First-principles data

Crystal, Space group, System, Method, LDA energy relative to the mixture of competing phases [meV atom⁻¹]
CaZrSb2, R-3m, compare: mixture, LDA against the same mixture relaxed again, 21
In₄Pd₂₅Mo₃, "Fm3̄m, cubic", compare: mixture, LDA against the same mixture relaxed again, 55
Cu₂SrO₂, "I4₁/amd, tetragonal", compare: mixture, LDA against the same mixture relaxed again, 29
Zr₃K₄Se₆, "R3̄m, rhombohedral", compare: mixture, LDA against the same mixture relaxed again, 58
Ag₂La₅Sb, "I4/mcm, tetragonal", compare: mixture, LDA against the same mixture relaxed again, 31
MoRbO₃, "Pm3̄m, cubic", compare: mixture, LDA against the same mixture relaxed again, -22
Zn₄Pd₇Hf₄, "P4̄3m, cubic", compare: mixture, LDA against the same mixture relaxed again, 98
Al₄ZnNb₁₀, "P4₂/mnm, tetragonal", compare: mixture, LDA against the same mixture relaxed again, -17
PdW₂Ta, "P4/nmm, tetragonal", compare: mixture, LDA against the same mixture relaxed again, 43
SrBeSi, P63/mmc, compare: mixture, LDA against the same mixture relaxed again, 70
C54 TiGe2, Fddd, compare: mixture, LDA against the same mixture relaxed again, -54
Ba₂As, "P3̄m1, trigonal", compare: mixture, LDA against the same mixture relaxed again, 81